Simulation summary

Calculations on HfSiC2 (P3m1) with rev-vdW-DF2 yield a ΔH_f of -0.17 eV atom⁻¹.
With rev-vdW-DF2, we obtain for CsGeBrI2 (P4/mmm) a ΔH_f of -1.23 eV atom⁻¹.
Calculations on Sr2RuNbO6 (P4/mmm) with MACE-MPA-0 (machine-learned potential) yield a ΔH_f of -2.48 eV atom⁻¹.
Calculations on ZrSiC2 (P3m1) with PET-OMat-S (machine-learned potential) yield a ΔH_f of -0.08 eV atom⁻¹.
With LDA, we obtain for Ti3Hf3N8 (Imm2) (remark: doubtful: it includes the strain energy of another functional's geometry) a ΔH_f of -1.79 eV atom⁻¹.
Calculations on 4H-GaN (P63mc) (initial space group P63mc) with PBEsol+D3(BJ) (remark: doubtful: it includes the strain energy of another functional's geometry) yield a ΔH_f of -0.34 eV atom⁻¹.
Calculations on Hf3SnO8 (P2/m) with GGA-PBEsol yield a ΔH_f of -3.17 eV atom⁻¹.
Calculations on GaAlNAs (P3m1) with GGA-PBE yield a ΔH_f of -0.28 eV atom⁻¹.
Calculations on ZrTiGeSi3 (C2) with r²SCAN (remark: doubtful: it includes the strain energy of another functional's geometry) yield a ΔH_f of -0.46 eV atom⁻¹.
Calculations on a sheet of GaTe with MS2 yield a ΔH_f of -0.34 eV atom⁻¹.
Calculations on Hf2ZrO6 (Immm) with SevenNet-l3i5+D3(BJ) (machine-learned potential) yield a ΔH_f of -3.49 eV atom⁻¹.
Calculations on β-GaInO3 with GGA-PBEsol yield a ΔH_f of -1.78 eV atom⁻¹.
With GGA-PBEsol, we obtain for BaCaTi2O6 (P4/mmm) a ΔH_f of -3.21 eV atom⁻¹.
With PET-OMat-S (machine-learned potential), we obtain for InB2As2P (P3m1) a ΔH_f of 0.03 eV atom⁻¹.
With LDA, we obtain for Sn4SSeTe2 (Pm) a ΔH_f of -0.33 eV atom⁻¹.
With PET-OMAD-S (machine-learned potential), we obtain for In2GaN3 (Cm) a ΔH_f of -0.17 eV atom⁻¹.
With LDA, we obtain for Al2NP (P-6m2) a ΔH_f of -0.05 eV atom⁻¹.
With SevenNet-l3i5 (machine-learned potential), we obtain for La2ZnSiO6 (P4/mmm) a ΔH_f of -2.72 eV atom⁻¹.
With r²SCAN, we obtain for MgMn4S6 (R-3) a ΔH_f of -1.06 eV atom⁻¹.
With PBE+U, we obtain for CoNbF7 (P21/m) a ΔH_f of -2.98 eV atom⁻¹.
Calculations on Gd2MnFeSi2 (P-4m2) with SevenNet-l3i5 (machine-learned potential) yield a ΔH_f of -0.60 eV atom⁻¹.
With GGA-PBEsol, we obtain for Ba2AgAuP2 (P-6m2) (remark: doubtful: it includes the strain energy of another functional's geometry) a ΔH_f of -0.83 eV atom⁻¹.
Calculations on SnO (Cmc21) with GGA-PBE (remark: doubtful: it includes the strain energy of another functional's geometry) yield a ΔH_f of -1.13 eV atom⁻¹. In experiments on SnO (P4/nmm), the formation enthalpy is -68.4 kcal/mol (single crystal, 298 K).
With PET-OMat-S+D3(BJ) (machine-learned potential), we obtain for ZrSnS3Se (P3m1) a ΔH_f of -1.02 eV atom⁻¹.